Simulation summary

We ran MACE-MPA-0 (machine-learned potential) on PtFe3Zr8 (C222, no. 21) and found that its formation energy per atom is -0.3 eV per atom.

We ran r²SCAN+rVV10 on ZrBi2Li2O4Se2 (I4/mmm, no. 139) (remark: doubtful: it includes the strain energy of another functional's geometry) and found that its formation energy per atom is -1.9 eV per atom.

We ran r²SCAN on Sn6Ge5Si (P3m1) and found that its formation energy per atom is 0.1 eV per atom.

When CoLaSiP (P4/nmm, no. 129) is calculated with PBEsol, the formation energy per atom is -1.0 eV per atom.

We ran HSE06+D3(BJ) on C3H3N7Se3 (P-1, no. 2) (remark: doubtful: it includes the strain energy of another functional's geometry) and found that its formation energy per atom is 0.4 eV per atom.

When Sb2Ga2STe5 (Cm, no. 8) is calculated with r²SCAN, the formation energy per atom is -0.2 eV per atom.

We ran N12 on MnGeTe3 (R-3, no. 148) (ferromagnetic order) (remark: doubtful: it includes the strain energy of another functional's geometry) and found that its formation energy per atom is -0.1 eV per atom.

When MnNi2Sb (P4_2/mmc, no. 131) is calculated with PET-OMat-S (machine-learned potential), the formation energy per atom is 0.0 eV per atom.

We ran r²SCAN+D3(BJ) on H2HgF4 (C2/m) and found that its formation energy per atom is -1.6 eV per atom.

We ran HSE06 on NaCa2GaO4 (I-42m) and found that its formation energy per atom is -2.4 eV per atom.

We ran LDA on AlAg (Cmmm, no. 65) (remark: doubtful: it includes the strain energy of another functional's geometry) and found that its formation energy per atom is 0.1 eV per atom.

When Y2NiPdSn (Imm2) is calculated with r²SCAN, the formation energy per atom is -0.8 eV per atom.

When PdAl2F8 (C2/m) is calculated with rev-vdW-DF2, the formation energy per atom is -2.6 eV per atom.

When Bi2AgPd9 (P4/mmm, no. 123) is calculated with r²SCAN-L (remark: doubtful: it includes the strain energy of another functional's geometry), the formation energy per atom is -0.2 eV per atom.

We ran LDA on La8AsP3Sb4 (I4/mmm, no. 139) (remark: doubtful: it includes the strain energy of another functional's geometry) and found that its formation energy per atom is -1.3 eV per atom.

We ran PBEsol on InCu6Pt (P-6m2, no. 187) and found that its formation energy per atom is -0.1 eV per atom.

When Ni2Fe3 (P4/mmm, no. 123) is calculated with SCAN+rVV10 (remark: doubtful: it includes the strain energy of another functional's geometry), the formation energy per atom is -0.1 eV per atom.

We ran r²SCAN on Cs6O2ClBr (Cmmm, no. 65) and found that its formation energy per atom is -1.5 eV per atom.

When GaNi9Ge2 (I4/mmm, no. 139) (I4/mmm site ordering, fraction of unlike pairs = 67%) is calculated with SevenNet-l3i5 (machine-learned potential), the formation energy per atom is -0.3 eV per atom.

When ScGe3O6H3 (R3m) is calculated with SCAN (remark: doubtful: it includes the strain energy of another functional's geometry), the formation energy per atom is -1.5 eV per atom.

We ran PBEsol on Pb4Si7C (P3m1, no. 156) and found that its formation energy per atom is 0.7 eV per atom.

When Ta2Hf3Se9Te (P3m1, no. 156) is calculated with r²SCAN+rVV10, the formation energy per atom is -1.2 eV per atom.

When TaPb2FeO6 (I4/m, no. 87) is calculated with HSE06 (remark: not the ground state; doubtful: it includes the strain energy of another functional's geometry), the formation energy per atom is -1.9 eV per atom.

We ran rMS-RPBEl on SnMnSb2O8 (Cmmm, no. 65) (remark: not the ground state; doubtful: it includes the strain energy of another functional's geometry) and found that its formation energy per atom is -1.4 eV per atom.